Calculated properties

r2SCAN meta-GGA gives trigonal GeBiSb3S7 (P3m1) (remark: doubtful: it includes the strain energy of another functional's geometry) an E_form of -0.3 eV atom⁻¹.

GGA-PBEsol predicts that hexagonal Zn3TlPAs2 (P-6m2) has an E_form of 0.0 eV atom⁻¹.

GGA-PBE gives trigonal PbSi5Ge6 (P3m1) an E_form of 0.1 eV atom⁻¹.

DFT-LDA predicts that tetragonal ordered FeS0.5Se0.5 (P4mm) (remark: doubtful) has an E_form of -0.5 eV atom⁻¹.

GGA-PBEsol predicts that monoclinic ordered InP0.75As0.25 (Cm) has an E_form of -0.2 eV atom⁻¹.

GGA-PBEsol gives MgCd2Se3 (P3m1) (P3m1 order with 17% unlike pairs) (remark: doubtful: it includes the strain energy of another functional's geometry) an E_form of -0.8 eV atom⁻¹.

TPSS gives HfZrV2Si4 (Pmm2) (remark: doubtful: it includes the strain energy of another functional's geometry) an E_form of -0.5 eV atom⁻¹.

DFT-LDA predicts that tetragonal LiBSiO4 (I-4) (remark: doubtful: it includes the strain energy of another functional's geometry) has an E_form of -2.9 eV atom⁻¹.

GGA-PBE gives trigonal BaMg2Bi2 (P-3m1) (remark: doubtful: the cell isn't fully relaxed) an E_form of -0.6 eV atom⁻¹.

MACE-MPA-0 (machine-learned potential) predicts that Ga2PSb (R-3m) has an E_form of 0.0 eV atom⁻¹.

optB88-vdW predicts that hexagonal WReSe4 (P-6m2) (remark: doubtful: it includes the strain energy of another functional's geometry) has an E_form of -0.3 eV atom⁻¹.

GGA-PBE predicts that NbPtS4 (P2/m) (remark: doubtful: it includes the strain energy of another functional's geometry) has an E_form of -0.6 eV atom⁻¹.

revPBE gives tetragonal Ba3TaTi2O9 (P4/mmm) (remark: doubtful: it includes the strain energy of another functional's geometry) an E_form of -3.0 eV atom⁻¹.

revPBE predicts that a 2D sheet of WSTe (remark: doubtful: it includes the strain energy of another functional's geometry) has an E_form of -0.3 eV atom⁻¹.

DFT-LDA gives rhombohedral ordered Mg0.5Cd0.5Sn0.5Ge0.5O3 (R3) (remark: doubtful: it includes the strain energy of another functional's geometry) an E_form of -2.0 eV atom⁻¹.

GGA-PBEsol gives tetragonal Sr2SbH (P4/mmm) an E_form of -0.8 eV atom⁻¹.

GGA-PBE predicts that orthorhombic TiGeO4 (Cmmm) has an E_form of -2.3 eV atom⁻¹.

PBE+D3(BJ) predicts that orthorhombic ZnIn2Se4 (Aem2) has an E_form of -0.6 eV atom⁻¹.

rev-vdW-DF2 predicts that orthorhombic PbHgS2 (Amm2) has an E_form of -0.3 eV atom⁻¹.

r2SCAN+rVV10 predicts that Sc6GaN7 (C2/m) has an E_form of -2.0 eV atom⁻¹.

MACE-MPA-0 (machine-learned potential) predicts that AuZnGa (F-43m) has an E_form of -0.2 eV atom⁻¹.

AM05 predicts that trigonal Cd2AsCl (P3m1) has an E_form of -0.3 eV atom⁻¹.

PET-OMat-S (machine-learned potential) predicts that orthorhombic Ag5In3Sb4 (Pmm2) has an E_form of 0.1 eV atom⁻¹.

LAK gives HgPbBi2 (P4/mmm) (remark: doubtful: it includes the strain energy of another functional's geometry) an E_form of 0.4 eV atom⁻¹.